gas-phase dissociative ionization e⁻ + IrCp(NCMe) → Ir(NCMe)⁺ + Cp + 2 e⁻, NCMe: acetonitrile / PBE0-D3(BJ)//ωB97X-D3(BJ) (remark: not checked against measurements) / thermochemical threshold energy at 0 K 10.39 eV
gas-phase dissociative ionization e⁻ + Zr(OiPr)2 → Zr(OiPr) + OiPr⁺ (rearranged) + 2 e⁻ / r2SCAN-D4//ωB97X-D3(BJ) (remark: not checked against measurements; a ground state's spin is unsure) / thermochemical threshold energy at 0 K 10.64 eV
gas-phase dissociative ionization e⁻ + Hf(MeCp) → Hf⁺ + MeCp + 2 e⁻ / r2SCAN-D4//ωB97X-D3(BJ) (remark: not checked against measurements; an atom's spin-orbit lowering may be too small) / thermochemical threshold energy at 0 K 10.74 eV
the gas-phase ion-pair formation e⁻ + RuCl3(NH2) → RuCl3⁻ + NH2⁺ + e⁻ / r2SCAN-D4//ωB97X-D3(BJ) (remark: not checked against measurements) / thermochemical threshold energy at 0 K 10.09 eV